DFT results

Crystal & Space group & Functional & Remark & Result \\
\hline
C$_2$H$_8$Br$_3$CuNO & P$\bar{1}$ & r2SCAN+rVV10 & - & mean Bader basin volume (N) 12.2 Å³; mean Bader basin volume (H) 4.6 Å³; mean Bader basin volume (Cu) 12.5 Å³; mean Bader basin volume (C) 7.7 Å³; mean Bader basin volume (O) 16.1 Å³; mean Bader basin volume (Br) 35.2 Å³ \\
MgZr4Zn5 & P4/mmm & r2SCAN & - & bulk modulus 97 GPa \\
Heusler Ni2MnGe & Fm-3m & r2SCAN & - & volume 12.0 Å³ per atom \\
SmCrGe$_3$ & P6$_3$/mmc & r2SCAN & 4f moments left out & log moment slope with log volume 1.48; hydrostatic bulk modulus 83.9 GPa \\
SrRh$_6$Bi$_4$ & P$\bar{6}$m2 & r2SCAN & - & nearest neighbours (Rh–Bi) 2.67 Å; nearest neighbours (Sr–Bi) 3.30 Å \\
UO$_2$At & Cmcm & r2SCAN+rVV10 & - & electron mass within layers 2.9 m_e; electron density of states mass 6.0 m_e; effective density of conduction states at 300 K 3.7e+20 per cm³; distance to the next conduction band of its spin 0.02 eV; hole mass 1.0 m_e; hole mass within layers 0.73 m_e \\
IrIn$_5$ & I4/mcm & r2SCAN & - & states at the Fermi level per eV per atom of its element (Ir 5d) 0.31; states at the Fermi level per eV per atom of its element (In 5s) 0.091; states at the Fermi level per eV per atom of its element (In 5p) 0.30 \\
Cs2TlFeO4 & I-4 & HSE06 & - & calculated band gap 2.80 eV \\